DFT results

DFT-PBEsol predicts that Co3Rh5 (space group P4/mmm) (remark: doubtful) has a magnetocrystalline anisotropy (positive for an easy axis) of -0.055 meV/atom and a magnetocrystalline anisotropy per volume (positive for an easy axis) of -0.714 MJ/m³.

DFT-PBEsol gives CaCrIrGe2 (space group I-4m2) (remark: doubtful) a magnetocrystalline anisotropy (positive for an easy axis) of 0.465 meV/atom and a magnetocrystalline anisotropy per volume (positive for an easy axis) of 4.246 MJ/m³.